Computed values

With HSE06, we obtain for LiCa2AcSe4 (lithium calcium actinium selenide) (P2/m, no. 10) a calculated smallest direct gap of 2.32 eV, a calculated band gap in the presence of spin-orbit coupling of 2.22 eV and a calculated minimum vertical band gap in the presence of SOC of 2.22 eV.
With HSE06, we obtain for GaTi4Se8 (F-43m) a calculated smallest direct gap of 1.07 eV.
With HSE06, we obtain for Ca4BiAsBr2 (P2/m) a calculated smallest direct gap of 1.27 eV, a calculated band gap in the presence of spin-orbit coupling of 0.97 eV and a calculated minimum vertical band gap in the presence of SOC of 0.97 eV.
With HSE06, we obtain for Rb2NaCdF6 (rubidium sodium cadmium fluoride) (Fm-3m, no. 225) a calculated smallest direct gap of 0.29 eV.
Calculations on CsCm2Ti2NbO10 (Cm, no. 8) with HSE06 yield a calculated smallest direct gap of 3.13 eV and a calculated band gap in the presence of spin-orbit coupling of 2.86 eV.
With HSE06, we obtain for CaLu2O4 (calcium lutetium oxide) (Pnma, no. 62) a calculated smallest direct gap of 5.35 eV, a calculated band gap in the presence of spin-orbit coupling of 5.33 eV and a calculated minimum vertical band gap in the presence of SOC of 5.33 eV.
Calculations on RbSO4F (P-1) with HSE06 yield a calculated smallest direct gap of 5.22 eV and a calculated band gap in the presence of spin-orbit coupling of 5.22 eV.
Calculations on C8H5BrN4 (P21/c, no. 14) with r2SCAN+rVV10 yield a calculated smallest direct gap of 2.95 eV.
With HSE06, we obtain for NaLiHfBr6 (sodium lithium hafnium bromide) (P-31c, no. 163) a calculated smallest direct gap of 4.44 eV, a calculated band gap in the presence of spin-orbit coupling of 4.20 eV and a calculated minimum vertical band gap in the presence of SOC of 4.29 eV.
Calculations on C15H17NO5S2 (P21, no. 4) with HSE06 yield a calculated smallest direct gap of 3.21 eV and a calculated band gap in the presence of spin-orbit coupling of 3.20 eV.
Calculations on germanium tetrahydride (P212121, no. 19) with HSE06 yield a calculated smallest direct gap of 7.22 eV and a calculated band gap in the presence of spin-orbit coupling of 7.19 eV.
Calculations on C13H13N (P21, no. 4) with HSE06 yield a calculated smallest direct gap of 4.11 eV and a calculated band gap in the presence of spin-orbit coupling of 4.05 eV.